Simulation summary

Ca2Au3Ga [Pmm2], on the lattice of Ba2Au3Ga / DFT-r2SCAN (remark: doubtful) / average DOS within approximately ±0.2 eV of the Fermi level: 0.512 states/eV per atom
tetragonal AlCuV [#107] / r²SCAN+SOC / average DOS within approximately ±0.2 eV of the Fermi level: 0.524 states/eV per atom / mean Fermi velocity ⟨v$_{F}$⟩: 3.471 10⁵ m/s
tetragonal In$_{2}$NiPd [#123] / HISS / average DOS within approximately ±0.2 eV of the Fermi level: 0.272 states/eV per atom / mean Fermi velocity ⟨v$_{F}$⟩: 10.96 10⁵ m/s
lonsdaleite-type tin, (0001)-plane biaxial strain: -0.5% / WC / average DOS within approximately ±0.2 eV of the Fermi level: 0.041 states/eV per atom / E$_{strained}$ − E$_{unstrained}$: 0.557 meV/atom / average in-plane stress (σ$_{xx}$ + σ$_{yy}$)/2 (tensile > 0): -0.509 GPa
hexagonal SnInSb [#186], uniaxially strained by +1.2% along [0001] / DFT-PBEsol / average DOS within approximately ±0.2 eV of the Fermi level: 0.437 states/eV per atom / E$_{strained}$ − E$_{unstrained}$: 0.471 meV/atom / uniaxial stress (tension positive): 0.468 GPa
Ta3Cu2 [I4/mmm] / DFT-PBEsol / average DOS within approximately ±0.2 eV of the Fermi level: 0.568 states/eV per atom / polycrystalline shear modulus in the Voigt-Reuss-Hill approximation: 72.26 GPa / Hill Young's modulus E$_{H}$: 193.2 GPa / second-order elastic constant C$_{11}$: 256.8 GPa / second-order elastic constant C$_{12}$: 183.0 GPa / second-order elastic constant C$_{13}$: 149.1 GPa
trigonal Sc$_{6}$O [#162], at 1.5 GPa / DFT-HSE06 / average DOS within approximately ±0.2 eV of the Fermi level: 1.059 states/eV per atom
monoclinic InAlZn$_{4}$Sr$_{2}$Si$_{2}$ [#5] / DFT-r2SCAN / average DOS within approximately ±0.2 eV of the Fermi level: 0.211 states/eV per atom
tetragonal MgPd$_{2}$Pt [#123] / rSCAN / average DOS within approximately ±0.2 eV of the Fermi level: 0.876 states/eV per atom / mean Fermi velocity ⟨v$_{F}$⟩: 3.607 10⁵ m/s
trigonal AlGa$_{2}$Ni$_{2}$ [#164], (0001)-plane biaxial strain: -1% / SOGGA / average DOS within approximately ±0.2 eV of the Fermi level: 0.263 states/eV per atom / E$_{strained}$ − E$_{unstrained}$: 3.029 meV/atom / average in-plane stress (σ$_{xx}$ + σ$_{yy}$)/2 (tensile > 0): -3.418 GPa
rhombohedral Ga$_{5}$N$_{2}$P$_{2}$As [#160] / AM05 / average DOS within approximately ±0.2 eV of the Fermi level: 0.056 states/eV per atom
orthorhombic Ni$_{4}$RhFe [#38] / WC / average DOS within approximately ±0.2 eV of the Fermi level: 1.003 states/eV per atom / spin polarization near the Fermi level: -50.66 % / largest single-site spin moment (m$_{max}$): 2.812 μ_B
trigonal CoIrCeO$_{6}$ [#149] / DFT-PBEsol / average DOS within approximately ±0.2 eV of the Fermi level: 0.763 states/eV per atom / spin polarization near the Fermi level: -76.16 % / largest single-site spin moment (m$_{max}$): 0.545 μ_B
tetragonal Ga$_{2}$Ti$_{6}$C [#123], uniaxially strained by +2% along [001] / DFT-r2SCAN / average DOS within approximately ±0.2 eV of the Fermi level: 0.956 states/eV per atom / E$_{strained}$ − E$_{unstrained}$: 2.861 meV/atom / uniaxial stress (tension positive): 2.956 GPa
tetragonal Pd$_{2}$TiSb [#123] / DFT-r2SCAN / average DOS within approximately ±0.2 eV of the Fermi level: 0.546 states/eV per atom / mean Fermi velocity ⟨v$_{F}$⟩: 3.411 10⁵ m/s / unscreened plasma energy averaged over polarisation directions: 3.471 eV / ab-plane unscreened plasma frequency: 3.089 eV / free-carrier plasma energy in the c direction: 4.130 eV / orientationally averaged ρλ figure of merit: 17.30 10⁻¹⁶ Ω m²
tetragonal Fe$_{3}$MoSi$_{2}$ [#123], under uniaxial strain of +1.6% in the [001] direction, other dimensions fixed / DFT-HSE06 / average DOS within approximately ±0.2 eV of the Fermi level: 0.271 states/eV per atom / E$_{strained}$ − E$_{unstrained}$: 4.531 meV/atom / uniaxial stress (tension positive): 8.147 GPa
tetragonal ZnAu$_{3}$ [#139] / DFT-r2SCAN / average DOS within approximately ±0.2 eV of the Fermi level: 0.288 states/eV per atom / mean Fermi velocity ⟨v$_{F}$⟩: 12.31 10⁵ m/s / unscreened plasma energy averaged over polarisation directions: 8.406 eV / ab-plane unscreened plasma frequency: 8.056 eV / free-carrier plasma energy in the c direction: 9.066 eV / orientationally averaged ρλ figure of merit: 9.001 10⁻¹⁶ Ω m²
Ta4GeSn3 [Cmmm] / rev-vdW-DF2 / average DOS within approximately ±0.2 eV of the Fermi level: 0.585 states/eV per atom
tetragonal InWTi$_{2}$ [#123], under uniaxial strain of +3% in the [110] direction, other dimensions fixed / DFT-PBEsol / average DOS within approximately ±0.2 eV of the Fermi level: 0.667 states/eV per atom / mean Fermi velocity ⟨v$_{F}$⟩: 3.260 10⁵ m/s / E$_{strained}$ − E$_{unstrained}$: 12.16 meV/atom / uniaxial stress (tension positive): 7.409 GPa
trigonal Zn$_{2}$Au$_{2}$YMg [#164] / revTPSS / average DOS within approximately ±0.2 eV of the Fermi level: 0.453 states/eV per atom
rhombohedral Sc$_{2}$SeS [#166] / SOGGA / average DOS within approximately ±0.2 eV of the Fermi level: 0.481 states/eV per atom / mean Fermi velocity ⟨v$_{F}$⟩: 4.333 10⁵ m/s
rhombohedral SnAu$_{2}$Sb [#166] / DFT (LDA) / average DOS within approximately ±0.2 eV of the Fermi level: 0.450 states/eV per atom / mean Fermi velocity ⟨v$_{F}$⟩: 10.25 10⁵ m/s
HfNb2 [P-62m] / DFT-PBEsol / average DOS within approximately ±0.2 eV of the Fermi level: 1.427 states/eV per atom
monoclinic AlPdTe$_{4}$ [#12] / DFT-r2SCAN / average DOS within approximately ±0.2 eV of the Fermi level: 0.443 states/eV per atom
hexagonal In$_{3}$Au$_{3}$Pd$_{2}$ [#189] / PBEsol+SOC / average DOS within approximately ±0.2 eV of the Fermi level: 0.248 states/eV per atom
rhombohedral ZnNiLaSi [#160], in the LaNiZnAl lattice / DFT-HSE06 / average DOS within approximately ±0.2 eV of the Fermi level: 0.554 states/eV per atom / mean Fermi velocity ⟨v$_{F}$⟩: 4.699 10⁵ m/s
orthorhombic Al$_{4}$N$_{3}$Sb [#25] / vdW-DF3-opt2 / average DOS within approximately ±0.2 eV of the Fermi level: 0.129 states/eV per atom
SrMn2Bi2 [P-3m1], on the lattice of CaMn2Bi2 / r²SCAN+SOC / average DOS within approximately ±0.2 eV of the Fermi level: 0.339 states/eV per atom / largest single-site spin moment (m$_{max}$): 4.394 μ_B / maximum magnitude of the site-projected orbital moment: 0.033 μ_B
monoclinic Al$_{3}$NiCo$_{2}$ [#12], (001)-plane biaxial strain: -1.5% / DFT-HSE06 / average DOS within approximately ±0.2 eV of the Fermi level: 0.218 states/eV per atom / E$_{strained}$ − E$_{unstrained}$: 4.694 meV/atom / average in-plane stress (σ$_{xx}$ + σ$_{yy}$)/2 (tensile > 0): -4.426 GPa
cubic GaZr$_{3}$C [#221] / r²SCAN-L / average DOS within approximately ±0.2 eV of the Fermi level: 0.468 states/eV per atom
tetragonal Ni$_{3}$CaB [#99], in the CaPt$_{3}$B lattice / r²SCAN+rVV10 (remark: doubtful: a control may not isolate what it is meant to, or may not be quite as described) / average DOS within approximately ±0.2 eV of the Fermi level: 0.592 states/eV per atom
PtCdAgZn [P4mm] / WC / average DOS within approximately ±0.2 eV of the Fermi level: 0.317 states/eV per atom